First-principles data

* COS (R3m), at a pressure of 6 GPa: optPBE-vdW volume per atom 15.6 Å^3/atom